Calculated properties

gas-phase oxidative addition WCp2 + CH4 → WH(CH3)Cp2
functional: transition-state theory with Eckart tunneling on r2SCAN-D4//ωB97X-D3(BJ)
remark: the same calculation in ωB97M-V missed its lab check on rates; needs a change of spin, so may be far slower; may be far slower at low pressure; a path in another spin may be far faster; strong spin-orbit coupling is left out
log10 k (k in cm³ molecule⁻¹ s⁻¹, 100 °C, triplet path, high-pressure limit): -34.0
log10 k (k in cm³ molecule⁻¹ s⁻¹, 200 °C, triplet path, high-pressure limit): -29.3
log10 k (k in cm³ molecule⁻¹ s⁻¹, 300 °C, triplet path, high-pressure limit): -26.2
log10 k (k in cm³ molecule⁻¹ s⁻¹, 400 °C, triplet path, high-pressure limit): -24.0

protonolysis reaction WO2Cl2(g) + CH3SH(g) → WO2(CH3S)Cl(g) + HCl(g)
functional: transition-state theory with Eckart tunneling on PW6B95-D3(BJ)//ωB97X-D3(BJ)
remark: the same calculation in ωB97M-V missed its lab check on rates
common logarithm of the high-pressure limiting rate coefficient in cm³ molecule⁻¹ s⁻¹ at 100 °C: -22.2
common logarithm of the high-pressure limiting rate coefficient in cm³ molecule⁻¹ s⁻¹ at 200 °C: -20.5
common logarithm of the high-pressure limiting rate coefficient in cm³ molecule⁻¹ s⁻¹ at 300 °C: -19.5
common logarithm of the high-pressure limiting rate coefficient in cm³ molecule⁻¹ s⁻¹ at 400 °C: -18.7

gas-phase reaction Ru(C2H5)Cp(CO)2 + Si(OH)(NH2)3 → Ru(OSi(NH2)3)Cp(CO)2 + C2H6, second reactant: a molecular model of a silanol on nitride; surface modeled: silicon nitride
functional: transition-state theory with Eckart tunneling on PW6B95-D3(BJ)//ωB97X-D3(BJ)
remark: not checked against measurements; another of the model's groups binds in the highest saddle, which may lie too low
common logarithm of the high-pressure limiting rate coefficient in cm³ molecule⁻¹ s⁻¹ at 100 °C: -38.3
common logarithm of the high-pressure limiting rate coefficient in cm³ molecule⁻¹ s⁻¹ at 200 °C: -34.0
common logarithm of the high-pressure limiting rate coefficient in cm³ molecule⁻¹ s⁻¹ at 300 °C: -31.1
common logarithm of the high-pressure limiting rate coefficient in cm³ molecule⁻¹ s⁻¹ at 400 °C: -29.1

gas-phase silylation MoO2(acac)2 + SiH2Cl2 → MoO2(SiHCl2)(acac) + Hacac, Hacac: acetylacetone (enol), acac: acetylacetonate
functional: transition-state theory with Eckart tunneling on PBE0-D3(BJ)//ωB97X-D3(BJ)
remark: not checked against measurements
common logarithm of the high-pressure limiting rate coefficient in cm³ molecule⁻¹ s⁻¹ at 100 °C: -39.9
common logarithm of the high-pressure limiting rate coefficient in cm³ molecule⁻¹ s⁻¹ at 200 °C: -34.7
common logarithm of the high-pressure limiting rate coefficient in cm³ molecule⁻¹ s⁻¹ at 300 °C: -31.3
common logarithm of the high-pressure limiting rate coefficient in cm³ molecule⁻¹ s⁻¹ at 400 °C: -28.9

protonolysis reaction WO(OH)3F(g) + H2O(g) → WO(OH)4(g) + HF(g)
functional: transition-state theory with Eckart tunneling on CCSD(T)//ωB97X-D3(BJ)
remark: the same calculation in ωB97M-V missed its lab check on rates; its basis overbinds saddles with such heavy atoms, so the barrier is probably too low
common logarithm of the high-pressure limiting rate coefficient in cm³ molecule⁻¹ s⁻¹ at 100 °C: -16.2
common logarithm of the high-pressure limiting rate coefficient in cm³ molecule⁻¹ s⁻¹ at 200 °C: -15.6
common logarithm of the high-pressure limiting rate coefficient in cm³ molecule⁻¹ s⁻¹ at 300 °C: -15.3
common logarithm of the high-pressure limiting rate coefficient in cm³ molecule⁻¹ s⁻¹ at 400 °C: -15.1

protonolysis reaction B(CH3)(OCH3)2(g) + CH3OH(g) → B(OCH3)3(g) + CH4(g)
functional: transition-state theory with Eckart tunneling on PW6B95-D3(BJ)//ωB97X-D3(BJ)
remark: the same calculation in ωB97M-V missed its lab check on rates
common logarithm of the high-pressure limiting rate coefficient in cm³ molecule⁻¹ s⁻¹ at 100 °C: -34.1
common logarithm of the high-pressure limiting rate coefficient in cm³ molecule⁻¹ s⁻¹ at 200 °C: -30.2
common logarithm of the high-pressure limiting rate coefficient in cm³ molecule⁻¹ s⁻¹ at 300 °C: -27.5
common logarithm of the high-pressure limiting rate coefficient in cm³ molecule⁻¹ s⁻¹ at 400 °C: -25.6

ligand redistribution SnCl4(g) + Ga(CH3)3(g) → Sn(CH3)Cl3(g) + Ga(CH3)2Cl(g)
functional: transition-state theory with Eckart tunneling on PW6B95-D3(BJ)//ωB97X-D3(BJ)
remark: not checked against measurements
common logarithm of the high-pressure limiting rate coefficient in cm³ molecule⁻¹ s⁻¹ at 100 °C: -17.4
common logarithm of the high-pressure limiting rate coefficient in cm³ molecule⁻¹ s⁻¹ at 200 °C: -16.9
common logarithm of the high-pressure limiting rate coefficient in cm³ molecule⁻¹ s⁻¹ at 300 °C: -16.5
common logarithm of the high-pressure limiting rate coefficient in cm³ molecule⁻¹ s⁻¹ at 400 °C: -16.2

gas-phase ligand exchange Rh(EtCp)(chd) + AlH3 → RhH(chd) + AlH2(EtCp), chd: 1,3-cyclohexadiene
functional: transition-state theory with Eckart tunneling on r2SCAN-D4//ωB97X-D3(BJ)
remark: not checked against measurements; in ωB97M-V at 300 °C it's limited by the products' separation, so only an upper bound
common logarithm of the high-pressure limiting rate coefficient in cm³ molecule⁻¹ s⁻¹ at 100 °C: -27.5
common logarithm of the high-pressure limiting rate coefficient in cm³ molecule⁻¹ s⁻¹ at 200 °C: -23.0
common logarithm of the high-pressure limiting rate coefficient in cm³ molecule⁻¹ s⁻¹ at 300 °C: -20.1
common logarithm of the high-pressure limiting rate coefficient in cm³ molecule⁻¹ s⁻¹ at 400 °C: -18.0

ligand redistribution GaF3(g) + SiCl(CH3)3(g) → GaClF2(g) + SiF(CH3)3(g)
functional: transition-state theory with Eckart tunneling on PBE0-D3(BJ)//ωB97X-D3(BJ)
remark: not checked against measurements; overstated, as the saddle lies below the reactants
common logarithm of the high-pressure limiting rate coefficient in cm³ molecule⁻¹ s⁻¹ at 100 °C: -11.0
common logarithm of the high-pressure limiting rate coefficient in cm³ molecule⁻¹ s⁻¹ at 200 °C: -11.8
common logarithm of the high-pressure limiting rate coefficient in cm³ molecule⁻¹ s⁻¹ at 300 °C: -12.2
common logarithm of the high-pressure limiting rate coefficient in cm³ molecule⁻¹ s⁻¹ at 400 °C: -12.6

protonolysis reaction SiHCl2OCH3(g) + CH3OH(g) → SiHCl(OCH3)2(g) + HCl(g)
functional: transition-state theory with Eckart tunneling on r2SCAN-D4//ωB97X-D3(BJ)
remark: the same calculation in ωB97M-V missed its lab check on rates; part of the path wasn't followed, so the barrier may be higher
common logarithm of the high-pressure limiting rate coefficient in cm³ molecule⁻¹ s⁻¹ at 100 °C: -21.0
common logarithm of the high-pressure limiting rate coefficient in cm³ molecule⁻¹ s⁻¹ at 200 °C: -19.7
common logarithm of the high-pressure limiting rate coefficient in cm³ molecule⁻¹ s⁻¹ at 300 °C: -18.8
common logarithm of the high-pressure limiting rate coefficient in cm³ molecule⁻¹ s⁻¹ at 400 °C: -18.2

protonolysis reaction AlCl3(g) + PH3(g) → Al(PH2)Cl2(g) + HCl(g)
functional: transition-state theory with Eckart tunneling on CCSD(T)//ωB97X-D3(BJ)
remark: the same calculation in ωB97M-V missed its lab check on rates
common logarithm of the high-pressure limiting rate coefficient in cm³ molecule⁻¹ s⁻¹ at 100 °C: -27.1
common logarithm of the high-pressure limiting rate coefficient in cm³ molecule⁻¹ s⁻¹ at 200 °C: -24.1
common logarithm of the high-pressure limiting rate coefficient in cm³ molecule⁻¹ s⁻¹ at 300 °C: -22.1
common logarithm of the high-pressure limiting rate coefficient in cm³ molecule⁻¹ s⁻¹ at 400 °C: -20.7

gas-phase ligand exchange Cu(hfac)(cod) + AlH3 → CuH(cod) + AlH2(hfac), cod: 1,5-cyclooctadiene, hfac: hexafluoroacetylacetonate
functional: transition-state theory with Eckart tunneling on ωB97M-V//ωB97X-D3(BJ)
remark: not checked against measurements; in ωB97M-V at 300 °C it's limited by collisions, so only an upper bound; overstated, as the saddle lies below the reactants
common logarithm of the high-pressure limiting rate coefficient in cm³ molecule⁻¹ s⁻¹ at 100 °C: -9.4
common logarithm of the high-pressure limiting rate coefficient in cm³ molecule⁻¹ s⁻¹ at 200 °C: -9.3
common logarithm of the high-pressure limiting rate coefficient in cm³ molecule⁻¹ s⁻¹ at 300 °C: -9.3
common logarithm of the high-pressure limiting rate coefficient in cm³ molecule⁻¹ s⁻¹ at 400 °C: -9.3

the gas-phase addition MoO2(acac)2 + HI → MoO(acac)2(OH)I, acac: acetylacetonate
functional: transition-state theory with Eckart tunneling on PW6B95-D3(BJ)//ωB97X-D3(BJ)
remark: not checked against measurements; may be far slower at low pressure
common logarithm of the high-pressure limiting rate coefficient in cm³ molecule⁻¹ s⁻¹ at 100 °C: -22.0
common logarithm of the high-pressure limiting rate coefficient in cm³ molecule⁻¹ s⁻¹ at 200 °C: -20.4
common logarithm of the high-pressure limiting rate coefficient in cm³ molecule⁻¹ s⁻¹ at 300 °C: -19.3
common logarithm of the high-pressure limiting rate coefficient in cm³ molecule⁻¹ s⁻¹ at 400 °C: -18.5

gas-phase oxidative addition of H2S to PtCl2(CO)2 to form PtH(SH)Cl2(CO)2
functional: transition-state theory with Eckart tunneling on r2SCAN-D4//ωB97X-D3(BJ)
remark: the same calculation in ωB97M-V missed its lab check on rates; may be far slower at low pressure
common logarithm of the high-pressure limiting rate coefficient in cm³ molecule⁻¹ s⁻¹ at 100 °C: -33.4
common logarithm of the high-pressure limiting rate coefficient in cm³ molecule⁻¹ s⁻¹ at 200 °C: -29.2
common logarithm of the high-pressure limiting rate coefficient in cm³ molecule⁻¹ s⁻¹ at 300 °C: -26.4
common logarithm of the high-pressure limiting rate coefficient in cm³ molecule⁻¹ s⁻¹ at 400 °C: -24.4

the gas-phase protolysis Pt(CH3)2CpF + HF → Pt(CH3)CpF2 + CH4
functional: transition-state theory with Eckart tunneling on PBE0-D3(BJ)//ωB97X-D3(BJ)
remark: the same calculation in ωB97M-V missed its lab check on rates; part of the path wasn't followed, so the barrier may be higher
common logarithm of the high-pressure limiting rate coefficient in cm³ molecule⁻¹ s⁻¹ at 100 °C: -33.2
common logarithm of the high-pressure limiting rate coefficient in cm³ molecule⁻¹ s⁻¹ at 200 °C: -28.9
common logarithm of the high-pressure limiting rate coefficient in cm³ molecule⁻¹ s⁻¹ at 300 °C: -26.1
common logarithm of the high-pressure limiting rate coefficient in cm³ molecule⁻¹ s⁻¹ at 400 °C: -24.1

gas-phase ligand exchange Ni(acac)2 + Al(CH3)3 → Ni(acac)(CH3) + Al(acac)(CH3)2, acac: acetylacetonate
functional: transition-state theory with Eckart tunneling on r2SCAN-D4//ωB97X-D3(BJ)
remark: not checked against measurements; a ground state's spin is unsure; overstated, as the saddle lies below the reactants
common logarithm of the high-pressure limiting rate coefficient in cm³ molecule⁻¹ s⁻¹ at 100 °C: -10.3
common logarithm of the high-pressure limiting rate coefficient in cm³ molecule⁻¹ s⁻¹ at 200 °C: -11.6
common logarithm of the high-pressure limiting rate coefficient in cm³ molecule⁻¹ s⁻¹ at 300 °C: -12.4
common logarithm of the high-pressure limiting rate coefficient in cm³ molecule⁻¹ s⁻¹ at 400 °C: -13.0

ligand redistribution WO(CH3)3Cl(g) + Al(CH3)3(g) → WO(CH3)4(g) + Al(CH3)2Cl(g)
functional: transition-state theory with Eckart tunneling on PW6B95-D3(BJ)//ωB97X-D3(BJ)
remark: not checked against measurements; overstated, as the saddle lies below the reactants
common logarithm of the high-pressure limiting rate coefficient in cm³ molecule⁻¹ s⁻¹ at 100 °C: -11.2
common logarithm of the high-pressure limiting rate coefficient in cm³ molecule⁻¹ s⁻¹ at 200 °C: -12.3
common logarithm of the high-pressure limiting rate coefficient in cm³ molecule⁻¹ s⁻¹ at 300 °C: -13.0
common logarithm of the high-pressure limiting rate coefficient in cm³ molecule⁻¹ s⁻¹ at 400 °C: -13.5

ligand redistribution SnH2(CH3)2(g) + SiH4(g) → SnH3(CH3)(g) + SiH3CH3(g)
functional: transition-state theory with Eckart tunneling on ωB97M-V//ωB97X-D3(BJ)
remark: not checked against measurements
common logarithm of the high-pressure limiting rate coefficient in cm³ molecule⁻¹ s⁻¹ at 100 °C: -50.7
common logarithm of the high-pressure limiting rate coefficient in cm³ molecule⁻¹ s⁻¹ at 200 °C: -42.7
common logarithm of the high-pressure limiting rate coefficient in cm³ molecule⁻¹ s⁻¹ at 300 °C: -37.5
common logarithm of the high-pressure limiting rate coefficient in cm³ molecule⁻¹ s⁻¹ at 400 °C: -33.8

protonolysis reaction SiH2I2(g) + CH3CH(CH3)OH(g) → SiHI2OCH(CH3)2(g) + H2(g)
functional: transition-state theory with Eckart tunneling on PBE0-D3(BJ)//ωB97X-D3(BJ)
remark: the same calculation in ωB97M-V missed its lab check on rates
common logarithm of the high-pressure limiting rate coefficient in cm³ molecule⁻¹ s⁻¹ at 100 °C: -28.8
common logarithm of the high-pressure limiting rate coefficient in cm³ molecule⁻¹ s⁻¹ at 200 °C: -26.2
common logarithm of the high-pressure limiting rate coefficient in cm³ molecule⁻¹ s⁻¹ at 300 °C: -24.4
common logarithm of the high-pressure limiting rate coefficient in cm³ molecule⁻¹ s⁻¹ at 400 °C: -23.1

the gas-phase ligand exchange Ti(CH3)Cl3 + SiH2Cl2 → TiHCl3 + SiHCl2CH3
functional: transition-state theory with Eckart tunneling on CCSD(T)//ωB97X-D3(BJ)
remark: not checked against measurements; its basis overbinds saddles with such heavy atoms, so the barrier is probably too low
common logarithm of the high-pressure limiting rate coefficient in cm³ molecule⁻¹ s⁻¹ at 100 °C: -31.1
common logarithm of the high-pressure limiting rate coefficient in cm³ molecule⁻¹ s⁻¹ at 200 °C: -27.9
common logarithm of the high-pressure limiting rate coefficient in cm³ molecule⁻¹ s⁻¹ at 300 °C: -25.8
common logarithm of the high-pressure limiting rate coefficient in cm³ molecule⁻¹ s⁻¹ at 400 °C: -24.3

silylation channel of the gas-phase Rh(CH2CHCH2)3 + Si2Cl6 reaction leading to Rh(CH2CHCH2)2(SiCl3) + SiCl3CH2CHCH2
functional: transition-state theory with Eckart tunneling on PBE0-D3(BJ)//ωB97X-D3(BJ)
remark: not checked against measurements; part of the path wasn't followed, so the barrier may be higher
common logarithm of the high-pressure limiting rate coefficient in cm³ molecule⁻¹ s⁻¹ at 100 °C: -33.1
common logarithm of the high-pressure limiting rate coefficient in cm³ molecule⁻¹ s⁻¹ at 200 °C: -29.6
common logarithm of the high-pressure limiting rate coefficient in cm³ molecule⁻¹ s⁻¹ at 300 °C: -27.3
common logarithm of the high-pressure limiting rate coefficient in cm³ molecule⁻¹ s⁻¹ at 400 °C: -25.6

protonolysis reaction GeClF3(g) + HF(g) → GeF4(g) + HCl(g)
functional: transition-state theory with Eckart tunneling on PBE0-D3(BJ)//ωB97X-D3(BJ)
remark: the same calculation in ωB97M-V missed its lab check on rates
common logarithm of the high-pressure limiting rate coefficient in cm³ molecule⁻¹ s⁻¹ at 100 °C: -25.5
common logarithm of the high-pressure limiting rate coefficient in cm³ molecule⁻¹ s⁻¹ at 200 °C: -22.9
common logarithm of the high-pressure limiting rate coefficient in cm³ molecule⁻¹ s⁻¹ at 300 °C: -21.1
common logarithm of the high-pressure limiting rate coefficient in cm³ molecule⁻¹ s⁻¹ at 400 °C: -19.9

gas-phase oxidative addition of CH3OH to IrCl3 to form IrH(CH3O)Cl3
functional: transition-state theory with Eckart tunneling on r2SCAN-D4//ωB97X-D3(BJ)
remark: the same calculation in ωB97M-V missed its lab check on rates; may be far slower at low pressure; the pair may be trapped as a complex; strong spin-orbit coupling is left out
common logarithm of the high-pressure limiting rate coefficient in cm³ molecule⁻¹ s⁻¹ at 100 °C: -15.9
common logarithm of the high-pressure limiting rate coefficient in cm³ molecule⁻¹ s⁻¹ at 200 °C: -15.6
common logarithm of the high-pressure limiting rate coefficient in cm³ molecule⁻¹ s⁻¹ at 300 °C: -15.3
common logarithm of the high-pressure limiting rate coefficient in cm³ molecule⁻¹ s⁻¹ at 400 °C: -15.1

ligand redistribution WO(CH3)2F2(g) + Al(CH3)3(g) → WO(CH3)3F(g) + Al(CH3)2F(g)
functional: transition-state theory with Eckart tunneling on ωB97M-V//ωB97X-D3(BJ)
remark: not checked against measurements; in ωB97M-V at 300 °C it's limited by collisions, so only an upper bound; overstated, as the saddle lies below the reactants
common logarithm of the high-pressure limiting rate coefficient in cm³ molecule⁻¹ s⁻¹ at 100 °C: -9.5
common logarithm of the high-pressure limiting rate coefficient in cm³ molecule⁻¹ s⁻¹ at 200 °C: -9.5
common logarithm of the high-pressure limiting rate coefficient in cm³ molecule⁻¹ s⁻¹ at 300 °C: -9.6
common logarithm of the high-pressure limiting rate coefficient in cm³ molecule⁻¹ s⁻¹ at 400 °C: -10.1